Computed values

| crystal | case | functional | minimum C–H bond length [Å] | maximum C-H bond length [Å] | shortest C-C bond length [Å] | max. C-C bond length [Å] |
|---|---|---|---|---|---|---|
| gaseous PhEt | PhEt: ethylbenzene | PBE0-D3(BJ) | 1.080 | 1.09 | 1.390 | 1.52 |